Task: estimate the r²SCAN result for W₁₂SiB₆ in Im3̄.
Answer: highest nuclear quadrupole resonance frequency of boron 0.324 MHz

Task: estimate the r2SCAN+U result for Cs₂KUBr₆ (cesium potassium uranium bromide) in Fm3̄m.
Answer: highest nuclear quadrupole resonance frequency of bromine 16.0 MHz